First-principles data

Compound, Case, Method, Remark, Vertical level above valence band of Al0.25Ga0.75N (charge -2 to -3) [eV], Relaxation energy after the vertical transition (charge -2 to -3) [eV], Vertical level above valence band of Al0.25Ga0.75N (charge -3 to -2) [eV], Relaxation energy after the vertical transition (charge -3 to -2) [eV], Mass-weighted displacement ΔQ between the charge states (-2/-3) [amu^½ Å]
an Al vacancy near the interface of Si3N4 on the polar faces of Al0.25Ga0.75N, "1.4 Å into the Al0.25Ga0.75N from interface 2, the N face, (000-1), of Al0.25Ga0.75N against Si3N4, at a site bonded to 4 N", HSE, one site in one model; includes a wider rearrangement of the stack; not converged with the cell's size; this method missed its lab check, 3.00, 0.68, 1.75, 0.57, 1.7